First-principles data

| formula | symmetry | method | result |
|---|---|---|---|
| tetragonal BiIn8 | I4/mmm | DFT-r2SCAN | absorptive part of the interband relative permittivity at 3 eV 7.3; absorptive part of the interband relative permittivity at 5 eV 1.3 |
| rhombohedral UIn2NaBr6 | R3 | r2SCAN+U | shortest U–Br bond length 2.91 Å; shortest Na–Br bond length 2.93 Å; shortest In–Br bond length 3.29 Å |